First-principles data

- Cr₃Ir [Pm3̄n]: BEEF-vdW heat of formation -0.06 eV per atom
- pyrite-type manganese diselenide: DFT-HSE06 calculated VBM–CBM gap 1.73 eV
- BiCuOSe [P4/nmm]: optB88-vdW modulus of elasticity in shear (isotropic) 30.6 GPa, isotropic Young's modulus 81.3 GPa, effective isotropic Poisson ratio 0.329, elastic stiffness coefficient c11 140 GPa, elastic stiffness coefficient c12 61.4 GPa, elastic stiffness coefficient c13 57.3 GPa; vs expt.: Young's modulus 76.5 GPa (298 K), Poisson's ratio 0.25
- CsTmZnTe₃ [Cmcm], r2SCAN+rVV10 optimized structure: r²SCANh (remark: 4f levels left out) calculated VBM–CBM gap 2.24 eV